Simulation summary

amorphous InGaZnO4, In atom (bonded to 6 O; 2.71 Å from the defect) at interstitial H (charge -1; as H on metal; nearest metals Ga at 1.6 Å, Ga at 2.6 Å, In at 2.7 Å, Zn at 2.9 Å and Ga at 3.0 Å) by LAK on r²SCAN geometries (remark: such values missed their lab check, which had only other elements; a learned potential made the glass; usually not the lowest form at this charge) => ¹¹⁵In quadrupolar coupling constant C_Q 181 MHz